First-principles data

crystal  symmetry  case  theory  remark  surface formation energy [J/m2]
lithium zinc aluminum sulfide LiZn<sub>2</sub>AlS<sub>4</sub>  I-4, tetragonal  (110) facet  r2SCAN  may be polar  0.73
intermetallic La<sub>2</sub>YMg<sub>2</sub>  I4/mmm, tetragonal  (101) facet  r2SCAN  -  0.91
Ga4SbAs3  P-43m  (331) surface  r²SCAN+rVV10  -  0.92
titanium tin fluoride TiSnF<sub>6</sub>  Cc, monoclinic  (132) facet  r2SCAN  -  0.22
thallium nickel oxide Tl<sub>2</sub>Ni<sub>2</sub>O<sub>7</sub>  C2, monoclinic  (100) facet, non-spin-polarized  r²SCAN+U  may be polar  0.96
Ga<sub>2</sub>Ge<sub>2</sub>Se  I4<sub>1</sub>/amd, tetragonal  (001) facet  r2SCAN  -  0.71
lithium magnesium telluride Li<sub>4</sub>MgTe<sub>3</sub>  R-3m, rhombohedral  (10-17) facet  r²SCAN+rVV10  -  0.42
Ag2ZnGeS4(001) surface  I-42m  -  r2SCAN  may be polar  1.19